First-principles data

TiSi2(010) [Fddd]/Ag2SO4(111) stack | r2SCAN+rVV10 | shortest distance across the interface: 1.77 angstrom | interface dipole Δ: 0.63 eV
Dy on CdTe(110) | DFT (r2SCAN) | interface energy per unit area: -2.11 J/m²
Ti5Al2C3(0001)/hexagonal CdS(10-10) stack | r2SCAN+rVV10 (remark: this method failed a lab check: work of separation) | interface separation energy: 2.62 J/m²
film of a-Ta0.8La0.2O2.3 on 4H-SiC | dielectric-dependent PBE0 (remark: a learned potential made the glass) | calculated insulator band gap: 5.689 eV